Simulation summary

According to MACE-MPA-0 (machine-learned potential), Ti4SnC2Se (space group #187) has an elastic stiffness coefficient c44 of 108.4 GPa, a VRH Poisson's ratio of 0.232, a polycrystalline longitudinal elastic wave velocity v_l of 7.115 km s⁻¹, a transverse wave speed c_T in a polycrystalline solid of 4.203 km s⁻¹ and a Debye temperature derived from elastic moduli of 572.4 K.
At the DFT-PBEsol level, Cd4STe3 (space group P3m1) shows a volume of 31.7 Å^3/atom.
According to DFT-PBEsol, Sc2MoAl2Ga (space group C2/m) (+3.6% shear strain between [010] and [100]) (remark: without LO-TO splitting) has a highest Γ-point phonon frequency of 436 cm-1.
According to MACE-MPA-0 (machine-learned potential), Sr2Ca2Mg2Sb3As (space group #8) has a shear modulus (VRH average) of 22.18 GPa, a Young's modulus (Voigt–Reuss–Hill average) of 54.97 GPa, a maximum zone-centre phonon frequency ω_max of the modelled cell of 240.3 cm-1, a VRH Poisson's ratio of 0.239, a polycrystalline longitudinal elastic wave velocity v_l of 4.005 km s⁻¹ and a transverse wave speed c_T in a polycrystalline solid of 2.344 km s⁻¹.
According to DFT-PBEsol, NaCaCoH6 (space group #216) has an effective mass of electrons of 0.66 mₑ.
At the optB86b-vdW level, YScAg4 (space group #12) (biaxially strained by +0.5% in the (010) plane) shows a computed band gap E_g of 0.00 eV.
At the DFT-PBEsol level, Pb2SiS4 (space group #40) shows a ΔH_f of -0.63 eV atom⁻¹.
According to DFT-PBEsol, Zr2TiNbGe2 (space group P-4m2) has a density of states N(E) averaged over approximately E_F ± 0.4 eV of 0.611 states/eV per atom, a maximum zone-centre phonon frequency ω_max of the modelled cell of 320.9 cm-1 and a ΔE_mix vs. P4/nmm ZrTiGe and P4/nmm ZrNbGe of -14.19 meV per atom.
At the DFT (LDA) level, CoPtSi (space group F-43m) (on the lattice of IrPtSi) shows a computed band gap E_g of 0.00 eV.
According to DFT-HSE06, Fr2WOCl5 (space group #107) (pressurized to 2 GPa) has a volume of 28.4 Å^3/atom.
According to DFT-r2SCAN, Sr2Zn4InGaGe2 (space group #38) (constrained to the Sr2Zn4AlGaGe2 lattice) has an avg. NN distance r_NN of 2.688 Å and an average distance from the In site to its 5 nearest neighbors of 2.667 Å.
At the MACE-MPA-0 (machine-learned potential) level, InGa2Al3Sb6 (space group #156) (remark: without LO-TO splitting) shows a highest Γ-point phonon frequency of 288 cm-1.